Computed values

| compound | space group | functional | result |
|---|---|---|---|
| ScPd2Pt5 | I4/mmm | DFT-r2SCAN | unsigned quadrupole coupling constant (QCC) of Pd 12.6 MHz; highest NQR transition frequency for Pd 3.77 MHz |
| Cs2TaNiSe4 | No. 15 | r²SCAN+rVV10 | unsigned quadrupole coupling constant (QCC) of Ni 74.9 MHz; highest NQR transition frequency for Ni 37.6 MHz; V_zz(Ta) -15.2 ×10²¹ V/m²; quadrupole asymmetry parameter for tantalum 0.33; unsigned quadrupole coupling constant (QCC) of Ta 1168 MHz; highest NQR transition frequency for Ta 247 MHz |
| C15H18ClNO | No. 4 | r²SCAN+rVV10 | unsigned quadrupole coupling constant (QCC) of N 4.22 MHz; highest NQR transition frequency for N 3.19 MHz; V_zz(Cl) 36.6 ×10²¹ V/m²; quadrupole asymmetry parameter for chlorine 0.03; unsigned quadrupole coupling constant (QCC) of Cl 72.3 MHz; highest NQR transition frequency for Cl 36.2 MHz |
| NaSrScF6 | No. 163 | DFT-r2SCAN | unsigned quadrupole coupling constant (QCC) of Sr 0.660 MHz; highest NQR transition frequency for Sr 0.110 MHz; V_zz(Sc) 0.91 ×10²¹ V/m²; quadrupole asymmetry parameter for scandium 0.00; unsigned quadrupole coupling constant (QCC) of Sc 4.85 MHz; highest NQR transition frequency for Sc 1.04 MHz |
| SrCaSi3 | Cmcm | DFT-r2SCAN | unsigned quadrupole coupling constant (QCC) of Ca 0.281 MHz; highest NQR transition frequency for Ca 0.055 MHz |
| Ca2MgZn6 | No. 164 | DFT-r2SCAN | unsigned quadrupole coupling constant (QCC) of Mg 0.413 MHz; highest NQR transition frequency for Mg 0.124 MHz; V_zz(Zn) -1.48 ×10²¹ V/m²; quadrupole asymmetry parameter for zinc 0.75; unsigned quadrupole coupling constant (QCC) of Zn 4.38 MHz; highest NQR transition frequency for Zn 1.21 MHz |
| SrHf2F11 | No. 72 | DFT-r2SCAN | unsigned quadrupole coupling constant (QCC) of Hf 1715 MHz; highest NQR transition frequency for Hf 343 MHz |
| RbScSnTe3 | No. 11 | r²SCAN+rVV10 | unsigned quadrupole coupling constant (QCC) of Sc 3.59 MHz; highest NQR transition frequency for Sc 0.738 MHz; V_zz(Sn) -8.34 ×10²¹ V/m²; quadrupole asymmetry parameter for tin 0.41 |